Simulation summary

| crystal | space group | theory | result |
|---|---|---|---|
| GePt3Si | Cmcm, #63 | PBEsol | volume 15.5 Å³/atom |
| Li2ZnSiTe4 | I-42m | PBEsol | elastic constant C33 41.73 GPa; elastic constant C44 9.27 GPa; Poisson's ratio (Hill average) 0.338; longitudinal speed of sound in a polycrystal 3.225 km/s; transverse speed of sound in a polycrystal 1.595 km/s; elastic Debye temperature 175.1 K |